{"formula": "In₄Pd₄Mg₅", "sg": "I4/m, tetragonal", "xc": "r2SCAN", "hyperbolic window width [eV]": 0.00, "average interband ε₂ between 800 and 2500 nm": 45}
{"formula": "Ga₂Ni₂MgY", "sg": "P3̄m1, trigonal", "xc": "r2SCAN", "hyperbolic window width [eV]": 0.00, "average interband ε₂ between 800 and 2500 nm": 30}
{"formula": "InCu₆Mg", "sg": "Amm2, orthorhombic", "xc": "r2SCAN", "hyperbolic window width [eV]": 0.00, "average interband ε₂ between 800 and 2500 nm": 33}
{"formula": "ZnRh₄Sr₂Sb₃", "sg": "P4̄m2, tetragonal", "xc": "r2SCAN", "hyperbolic window width [eV]": 0.00, "average interband ε₂ between 800 and 2500 nm": 30}
{"formula": "AlZnRh₂Ca₂", "sg": "Ibam, orthorhombic", "xc": "r2SCAN", "hyperbolic window width [eV]": 0.00, "average interband ε₂ between 800 and 2500 nm": 40}
{"formula": "Ag₂Pt₂B", "sg": "P4/mbm, tetragonal", "xc": "r2SCAN", "hyperbolic window width [eV]": 0.37, "average interband ε₂ between 800 and 2500 nm": 7.9}
{"formula": "GaPt₆La₂Si", "sg": "Pmmn, orthorhombic", "xc": "r2SCAN", "hyperbolic window width [eV]": 0.00, "average interband ε₂ between 800 and 2500 nm": 35}
{"formula": "Ag₇Pd₅Sr", "sg": "Imm2, orthorhombic", "xc": "r2SCAN", "hyperbolic window width [eV]": 0.00, "average interband ε₂ between 800 and 2500 nm": 37}